A (301)-oriented surface of Cs2CuSbSe4 in I-4 was studied in r²SCAN (remark: may be polar), where its surface energy per unit area equals 0.2 J/m^2.